Fe5Co2Ni (space group Pm), neutral Ni-on-Fe antisite (next to 1 Co, 5 Fe and 2 Ni), 32-atom cell
functional: HSE12s
density of states within about 0.4 eV of the Fermi level: 0.238 states/eV per atom
spin polarisation near the Fermi level: -9.21 %
net spin moment of the cell: 79.78 μB
largest spin moment on one atom: 3.442 μB

tetragonal silver copper titanium sulfide AgCu$_2$TiS$_4$ (space group I$\bar{4}$2m, No. 121), substitutional Se on the S site (Se$_{S}$), 1/16 substitution
functional: r²SCAN+rVV10+SOC
density of states within about 0.4 eV of the Fermi level: 0.645 states/eV per atom